DFT results

Compound & Space group & Functional & Result \\
\hline
monoclinic C$_{16}$H$_{12}$K$_2$O$_6$ & P2$_1$/c, No. 14 & r2SCAN+rVV10 & mean K Bader volume 19.8 Å³; mean H Bader volume 6.3 Å³; mean C Bader volume 9.3 Å³; mean O Bader volume 16.5 Å³ \\
hexagonal BaZnGe & P6$_3$/mmc, No. 194 & DFT-r2SCAN & mean Ba Bader volume 28.8 Å³; mean Zn Bader volume 21.7 Å³; mean Ge Bader volume 32.2 Å³ \\
orthorhombic cadmium niobate (Cd$_2$Nb$_2$O$_7$) & Ima2, No. 46 & DFT-r2SCAN & mean Cd Bader volume 15.3 Å³; mean Nb Bader volume 8.8 Å³; mean O Bader volume 13.2 Å³ \\
cubic Ca$_4$P & Pm$\bar{3}$m, No. 221 & r2SCAN+rVV10 & mean Ca Bader volume 33.9 Å³; mean P Bader volume 45.4 Å³ \\
monoclinic Ba$_2$VSe$_5$ & Cm, No. 8 & r2SCAN+rVV10 & mean Ba Bader volume 27.9 Å³; mean V Bader volume 10.3 Å³; mean Se Bader volume 33.7 Å³ \\
tetragonal Fe$_2$AlSi & P4/mmm, No. 123 & DFT-r2SCAN & mean Fe Bader volume 14.0 Å³; mean Al Bader volume 4.7 Å³; mean Si Bader volume 10.3 Å³ \\
orthorhombic CaRu$_2$SiC & Cmcm, No. 63 & DFT-r2SCAN & mean Ca Bader volume 12.2 Å³; mean Ru Bader volume 18.0 Å³; mean Si Bader volume 14.4 Å³; mean C Bader volume 13.0 Å³ \\
monoclinic Mg$_2$AlSn & P2$_1$/m, No. 11 & DFT-r2SCAN & mean Mg Bader volume 7.9 Å³; mean Al Bader volume 31.2 Å³; mean Sn Bader volume 46.0 Å³ \\
orthorhombic MgZn$_5$Al & Pnma, No. 62 & DFT-r2SCAN & mean Mg Bader volume 7.0 Å³; mean Zn Bader volume 17.8 Å³; mean Al Bader volume 13.8 Å³ \\
cubic SrAg$_4$F$_{12}$ & Im$\bar{3}$m, No. 229 & DFT-r2SCAN & mean Ag Bader volume 13.8 Å³; mean Sr Bader volume 16.5 Å³; mean F Bader volume 14.8 Å³ \\
rhombohedral Sc$_4$Pt$_2$Al & R$\bar{3}$m, No. 166 & DFT-r2SCAN & mean Sc Bader volume 11.8 Å³; mean Pt Bader volume 36.1 Å³; mean Al Bader volume 19.4 Å³ \\
tetragonal Ni$_2$RhGa & P4/mmm, No. 123 & DFT-r2SCAN & mean Ni Bader volume 11.1 Å³; mean Rh Bader volume 15.4 Å³; mean Ga Bader volume 10.9 Å³ \\